{"formula": "bare TiN(100)", "case": "reaction Ru(cymene)(chd) → Ru(cymene)* + chd* (Ru(cymene)(chd) = (1,3-cyclohexadiene)(p-cymene)ruthenium) at a full inhibitor layer of acetylacetone (enol) (bound by Hacac → C5H7O2* + ½ H2; 3.4 per nm²), 1.78 nm² cell", "xc": "optB88-vdW//r²SCAN+rVV10", "remark": "not checked against measurements; a surface atom is drawn up, over an unknown barrier; from a constrained structure, not a true saddle", "TS energy relative to separated reactants [eV]": 6.03}
{"formula": "(-111) facet of monoclinic HfO2 bearing 2.3 terminal and 2.3 bridging hydroxyl (OH) groups per square nanometer", "case": "reaction MoO2Cl2 → MoO2Cl* + Cl* at a full inhibitor layer of butanethiol (bound by BuSH + OH* → C4H9S* + H2O; 3.8 per nm²), cell footprint 1.31 nm², gas pressure set to 10 Pa", "xc": "transition-state theory on optB88-vdW//r²SCAN+rVV10", "remark": "not checked against measurements; from a constrained structure, not a true saddle; in the adsorbed product the ligand only bridges to the surface; the product can fall back, so it assumes a further step that takes 1 s; the top may be a constrained point on the way into the layer; the top of the way in, as none of the reaction's own was located; with estimated vibrations", "log10(net TOF / s⁻¹) at 250 °C, without competing reactions": -2.6, "log10(net TOF / s⁻¹) at 400 °C, without competing reactions": -5.0, "log10(net TOF / s⁻¹) at 550 °C, without competing reactions": -6.4}
{"formula": "non-crystalline SiO2 with 4.1 surface OH groups per square nanometer", "case": "reaction [C7H5O2]* + Ru(tmm)(CO)3 → [C7H5O2]Ru(tmm)(CO)2* + CO (Ru(tmm)(CO)3 = tricarbonyl(trimethylenemethane)ruthenium) at a full inhibitor layer of benzoic acid (bound by PhCOOH + OH* → C7H5O2* + H2O; 3.4 per nm²), A = 1.45 nm² per cell", "xc": "rev-vdW-DF2//r²SCAN+rVV10", "remark": "not checked against measurements; one patch of a glass that a learned potential made; the slab has a lower form", "TS energy relative to separated reactants [eV]": 1.51, "activation energy Ea referenced to the adsorbed state [eV]": 2.01, "reaction energy from the separated reactants to the adsorbed products [eV]": 1.09, "net reaction energy with reactants and products at infinite separation [eV]": 1.22}
{"formula": "clean W(110)", "case": "MoCl5 adsorbed on a full inhibitor layer of benzoic acid (bound by PhCOOH → C7H5O2* + ½ H2; 2.0 per nm²), less one molecule per cell,, A = 1.48 nm² per cell", "xc": "r²SCAN+rVV10", "d(Cl_ads–W_surf), shortest [Å]": 2.46, "d(Mo_ads–W_surf), shortest [Å]": 2.52, "height of the precursor's Mo relative to the undisturbed layer's topmost non-H atom [Å]": 0.1, "Bader charge of the adsorbate [e]": -1.67}
{"formula": "bare Ru(0001)", "case": "reaction C8H10N* + H2O → PhNMe2 + OH* at a full inhibitor layer of N,N-dimethylaniline (bound by PhNMe2 → C8H10N* + ½ H2; 1.9 per nm²), 1.57 nm² cell", "xc": "optB88-vdW//r²SCAN+rVV10", "remark": "r2SCAN+rVV10 missed its lab check on layers' densities and losses", "reaction energy from the separated reactants to the adsorbed products [eV]": -0.59, "net reaction energy with reactants and products at infinite separation [eV]": 1.01, "E_des of the gaseous product [eV]": 1.60}